Calculated properties

rev-vdW-DF2//r2SCAN+rVV10 gives the SOCl2/Si(100) adsorption system, bare p(2×2) substrate with buckled dimers (undissociated, 0.85 molecules/nm²) (remark: the same calculation in r2SCAN+rVV10 missed its lab check; at best metastable, as a reacted form is lower in r2SCAN+rVV10; a bond of the surface opens) an energy of adsorption, negative when adsorption is favorable of -2.46 eV.
RPBE predicts that a single W adatom at a close-packed step of Mo(110) (remark: the same calculation in r2SCAN+rVV10 missed its lab check on barriers) has a terrace migration energy for hopping, upper terrace of 0.703 eV, an edge-diffusion activation barrier at the lower step edge (hop mechanism) of 0.706 eV, a step-down diffusion barrier via the hopping mechanism, relative to the upper-edge site of 1.706 eV, a step-edge (Ehrlich–Schwoebel) barrier for interlayer hopping, descent saddle minus terrace saddle of 1.413 eV, a step-descent barrier by exchange, from the upper step edge of 0.663 eV and an ESB for descent by exchange (descent transition state relative to terrace transition state) of 0.371 eV.